DFT results

When hexagonal PdTiGe (P-62m) is calculated with r²SCAN, the mean imaginary part of the interband dielectric function from 800 to 2500 nm is 38.